Computed values

Calculations on O8P2ScTl3 (P-3m1) with r2SCAN yield an electron effective mass of 0.65 m_e.
With r²SCAN+rVV10, we obtain for AsSe2 (C2) an elastic constant (C46) of -3.7 GPa.
With r2SCAN, we obtain for Mg4Pd2Pt (R-3m) a nearest neighbours (Mg–Pd) of 2.67 Å and a nearest neighbours (Mg–Pt) of 2.73 Å.
With r²SCAN+U, we obtain for K2NiO6Pt3 (R-3m) a magnetic moment of 0.33 μB/atom.